Computed values

compound, space group, case, method, remark, result, measured
BaSi2, No. 191, -, WC, -, theoretical band gap 0.00 eV, BaSi2 (Pnma): band gap 1.3 eV
Li3Ni4NbO8, C2/m, no spin, DFT (PBEsol), -, electronic DOS in a window of about ±0.4 eV centered on the Fermi energy 0.419 states/eV per atom, -
WGeSiO6, No. 3, -, DFT (PBE), -, ΔE_f -1.88 eV per atom, -
LuAgZnP2, No. 156, +1% uniaxial strain parallel to [0001], HSE06@PBE, -, theoretical band gap 1.06 eV, -
ordered AlP0.5Sb0.5, No. 46, -, SevenNet-0+D3(BJ) (machine-learned potential), -, cell volume per atom 24.0 Å3/atom, -
Bi3SbSe6, -, "sheet, uniaxial strain of +2% in the sheet plane, transverse to the shortest primitive vector, no Poisson relaxation", DFT (PBE), -, electron affinity (EA) 4.90 eV, -
In3AlGa2P3As3, No. 159, -, MACE-MPA-0+D3(BJ) (machine-learned potential), -, ΔE_f -0.24 eV per atom, -
ordered In0.4Al0.6P0.2Sb0.8, No. 160, -, PET-OMat-S (machine-learned potential), without LO-TO splitting, highest optical phonon frequency at Γ 404 cm^-1, -
CuInP2Se6, -, "sheet, uniaxial Δa/a_0 = +2%, with a the shortest lattice vector", DFT (PBEsol), -, electron affinity (EA) 4.54 eV, -
Cu6AsPO8, No. 195, -, SevenNet-0 (machine-learned potential), -, cell volume per atom 11.3 Å3/atom, -
Zr2Ga6C, Fm-3m, -, DFT (PBEsol), -, ΔE_f 0.06 eV per atom, -
B2 MnNi, Pm-3m, -, DFT (r2SCAN), not the ground state, total magnetic moment per atom 0.03 μ_B/atom, -